cyclo-C(CHCH3)CHCHCHCHCH adsorption structure on Ru(10-11); rev-vdW-DF2 (remark: this method missed its lab check); formation energy ΔEf with respect to gaseous CH4 and H2: 4.74 eV
atomic hydrogen adsorbed on molybdenum (110) with (CH3)3CN preadsorbed at 2.9 per nm², 1.75 nm² of surface per periodic cell; r²SCAN+rVV10//rev-vdW-DF2 (remark: the same calculation in rev-vdW-DF2 missed its lab check on clean surfaces); energy of formation from H2(g): -0.88 eV